Formula  Space group  Functional  Remark  Formation energy per atom [eV atom⁻¹]  experiment
Pb3SeSn3Te5  P2/m  r2SCAN  -  -0.4  -
SrAg2SiTe3Se  P1  r2SCAN  -  -0.6  -
BaScSi  P4/nmm  HSE06  doubtful: it includes the strain energy of another functional's geometry  -0.5  -
AsBa2  I4/mmm  PET-OMAD-S (machine-learned potential)  -  -0.8  -
Cs2PbCl2At2  I4/mmm  PET-MAD-S 1.6 (machine-learned potential)  -  -1.6  -
Al2Nb3  P4/mbm  LDA  doubtful: it includes the strain energy of another functional's geometry  -0.2  -
MoNZr  P4/nmm  HSE06  doubtful: it includes the strain energy of another functional's geometry  -1.2  -
SnO2  P63/mmc  MACE-MPA-0 (machine-learned potential)  -  -1.4  SnO2 (tetragonal, P42/mnm): formation enthalpy -580.7 kJ/mol (298 K)
LaZnRhGe2  I-4m2  r2SCAN  -  -0.7  -
Al4Se3S3  Cm  optB88-vdW  -  -1.1  -
AuLa4Ru  C2/c  r2SCAN+SOC  doubtful: it includes the strain energy of another functional's geometry  -0.5  -
AtFRa  P4/nmm  HSE06  -  -3.0  -